## cubic PtCu<sub>3</sub> intermetallic (Pm-3m), point defect Cr<sub>Pt</sub>, 1/8 substitution
PET-OMat-S (machine-learned potential) results
substitution energy: 1.44 eV

## Cr5Fe3 (Cmmm), (010) surface, 3.9 Å film
r2SCAN results
remark: doubtful: the cells may be in different spin or electronic states, so their differences needn't come from the stated change
D(E) averaged from about 0.2 eV below to about 0.2 eV above E<sub>F</sub>: 0.892 states/eV per atom
electron spin polarization in an energy window around E<sub>F</sub>: -30.96 %
maximum site-projected spin moment: 2.897 μ_B

## CoCrAs2 (Pmn21), (010) surface, 10.7 Å film
PBEsol results
average distance from each atom to its closest neighbor: 2.371 Å
separation of the film's two opposite outermost atomic planes: 9.956 Å
minimum interatomic distance: 2.321 Å

## trigonal Mo<sub>3</sub>ZrS<sub>5</sub>Te<sub>3</sub> (P3m1), neutral point defect Te<sub>S</sub> (site 2 of 5), cell size N<sub>atoms</sub> = 36
HSE06+D3(BJ) results
D(E) averaged from about 0.4 eV below to about 0.4 eV above E<sub>F</sub>: 0.143 states/eV per atom
electron spin polarization in an energy window around E<sub>F</sub>: 37.24 %
maximum site-projected spin moment: 0.337 μ_B

## triclinic barium iodide BaI<sub>4</sub> (P-1)
SevenNet-l3i5 (machine-learned potential) results
E<sub>f</sub>: -1.24 eV/atom

## BaO, (10-10) film, about 8 Å thick
HISS+SOC results
calculated smallest direct gap: 3.209 eV

## rhombohedral YNi<sub>2</sub>Cu intermetallic (R-3m), (11-20) slab, d<sub>slab</sub> = 6.1 Å
PBEsol results
work function φ: 4.20 eV

## rhombohedral ZnHgSSe (R3m)
PBEsol results
calculated energy band gap: 0.00 eV

## cubic CaLaCo<sub>4</sub> intermetallic (F-43m), neutral point defect Ca<sub>Co</sub>, cell size N<sub>atoms</sub> = 24
r2SCAN results
average outward relaxation of the first-neighbor shell around the defect: 0.204 Å
maximum host-atom displacement: 0.442 Å

## rhombohedral scandium nitride Sc<sub>2</sub>N (R-3m)
SevenNet-0 (machine-learned potential) results
mean atomic volume: 16.2 Å³/atom

## orthorhombic yttrium gallium silicide Y<sub>2</sub>GaSi<sub>2</sub>(100) surface (Immm), d<sub>slab</sub> = 8.0 Å
PBEsol results
D(E) averaged from about 0.2 eV below to about 0.2 eV above E<sub>F</sub>: 0.622 states/eV per atom

## monoclinic Ca<sub>2</sub>ZnGa<sub>6</sub> intermetallic (C2/m), (110) slab, d<sub>slab</sub> = 5.0 Å
HSE06 results
remark: doubtful: it includes the strain energy of another functional's geometry
surface formation energy: 0.72 J/m^2

## rubidium silver chloride RbAg<sub>2</sub>Cl<sub>3</sub>, (010) surface slab, thickness: approx. 8 Å, indexing: ordered cell
r2SCAN results
calculated energy band gap: 2.71 eV

## orthorhombic barium gold silver silicide Ba<sub>2</sub>Au<sub>4</sub>AgSi<sub>3</sub> (C222), point defect As<sub>Si</sub> (5-fold site), 1/9 substitution
r2SCAN+SOC results
remark: doubtful: it includes the strain energy of another functional's geometry
substitution energy: -0.69 eV

## Ti3Nb2Ru5 (P2/m)
PET-OMAD-S (machine-learned potential) results
K<sub>0</sub>: 219 GPa

## Nb2W2S5Se3 (P1), P substituting for Se (site 1 of 3), 1 in 6
r2SCAN-L results
remark: doubtful: it includes the strain energy of another functional's geometry
substitution energy: 1.27 eV